crystal, symmetry, case, functional, remark, me* [m0]
CsHg2InSe4, I222, -, r2SCAN+D3(BJ)-ATM+SOC, -, 0.31
ordered Zn0.5Cd0.5InGaSe2Te2, C2, -, HSE06 hybrid DFT, -, 0.17
CaBi2O4, R-3m, -, DFT-LDA, -, 1.97
SrSn2Te3, Pmc2_1, -, DFT (PBEsol), doubtful, 0.21
ordered CsMg0.5Zn0.5TlF4, Amm2, -, GAM, -, 0.61
TaVP2O10, P4mm, -, DFT (PBEsol), -, 1.60
LuScS2Br2, Pmm2, "2D slab, 2L", r2SCAN+D3(BJ), -, 1.16
NiO2, P6_3mc, "2D slab, 1 layer thick", r2SCAN+rVV10, -, 0.98
Ga2TeSe4, C2/m, -, HSE06+D3(BJ), doubtful, 0.39
BeCd3SeTe3, Cm, -, SG4, -, 0.11
BaAl2S4, P4/nbm, -, mBEEF, -, 0.70
Ra2ZrO4, I4/mmm, -, r2SCAN meta-GGA, doubtful, 0.58